DFT results

[DFT-r2SCAN] Ag3 Sb1 Te4 [I4̄2m, tetragonal]: volume = 33.2 A^3/atom
[rVV10] PdPt2TeS4Se [P1]: volume = 20.5 A^3/atom
[DFT-HSE06] As1 In6 P4 Sb1 [Cm, monoclinic], biaxially strained by -1.5% in the (010) plane: volume = 27.0 A^3/atom
[N12] Ge2 Rh1 Si1 Sr1 [I4mm, tetragonal]: volume = 18.6 A^3/atom
[AM05] Co1 Mo3 [Cmmm, orthorhombic]: volume = 14.0 A^3/atom
[DFT-PBEsol] AuLiCuPSe4 [I-4]: volume = 21.8 A^3/atom
[DFT-PBEsol] Nb2 O3 [C2/c, monoclinic]: volume = 11.1 A^3/atom
[PET-MAD-S 1.6 (machine-learned potential)] CsCdTlF4 [I4mm]: volume = 20.1 A^3/atom